Computed values

triclinic C8H14N4S (P-1, No. 2) by r2SCAN+rVV10 → per-atom electron population of the occupied S(3p) states 4.4, band center ε_3p − E_VBM of occupied S states -1.48 eV
orthorhombic rubidium trichlorostannate (RbSnCl3) (Pnma, No. 62) by r2SCAN+rVV10 → per-atom electron population of the occupied Rb(4p) states 6.0, band center ε_4p − E_VBM of occupied Rb states -9.48 eV, per-atom electron population of the occupied Sn(5s) states 1.9, band center ε_5s − E_VBM of occupied Sn states -4.32 eV, per-atom electron population of the occupied Sn(5p) states 1.4, per-atom electron population of the occupied Cl(3p) states 5.5
monoclinic Ca4CuIn (C2/c, No. 15) by r²SCAN → per-atom electron population of the occupied Cu(3d) states 9.9, EF-referenced center of mass of the occupied Cu 3d partial DOS -2.92 eV, per-atom electron population of the occupied In(5s) states 1.7, EF-referenced center of mass of the occupied In 5s partial DOS -5.21 eV, per-atom electron population of the occupied In(5p) states 3.7, EF-referenced center of mass of the occupied In 5p partial DOS -1.17 eV
orthorhombic TbNi4Si (Cmmm, No. 65) by r²SCAN → per-atom electron population of the occupied Tb(5d) states 2.4, EF-referenced center of mass of the occupied Tb 5d partial DOS -2.97 eV, per-atom electron population of the occupied Ni(3d) states 8.9, EF-referenced center of mass of the occupied Ni 3d partial DOS -2.06 eV, per-atom electron population of the occupied Si(3p) states 3.1, EF-referenced center of mass of the occupied Si 3p partial DOS -4.39 eV
Ba3In9Sn2 (Immm) by r²SCAN → per-atom electron population of the occupied Sn(5s) states 1.5, EF-referenced center of mass of the occupied Sn 5s partial DOS -6.86 eV, per-atom electron population of the occupied Sn(5p) states 2.7, EF-referenced center of mass of the occupied Sn 5p partial DOS -2.70 eV
monoclinic CsAlBP2O8(OH) (P21/c, No. 14) by r²SCAN → per-atom electron population of the occupied B(2p) states 1.1, band center ε_2p − E_VBM of occupied B states -6.71 eV, per-atom electron population of the occupied P(3p) states 1.1, band center ε_3p − E_VBM of occupied P states -5.42 eV, per-atom electron population of the occupied O(2p) states 5.0, band center ε_2p − E_VBM of occupied O states -3.11 eV
Ni2Ga (C2/m) by r²SCAN → per-atom electron population of the occupied Ni(3d) states 8.9, EF-referenced center of mass of the occupied Ni 3d partial DOS -1.95 eV, per-atom electron population of the occupied Ga(4s) states 1.2, EF-referenced center of mass of the occupied Ga 4s partial DOS -7.60 eV, per-atom electron population of the occupied Ga(4p) states 2.5, EF-referenced center of mass of the occupied Ga 4p partial DOS -4.41 eV
tetragonal ScFe2BP (I4mm, No. 107) by r²SCAN → per-atom electron population of the occupied Sc(3d) states 2.0, EF-referenced center of mass of the occupied Sc 3d partial DOS -3.03 eV, per-atom electron population of the occupied Fe(3d) states 6.7, EF-referenced center of mass of the occupied Fe 3d partial DOS -3.02 eV, per-atom electron population of the occupied B(2p) states 2.9, EF-referenced center of mass of the occupied B 2p partial DOS -4.04 eV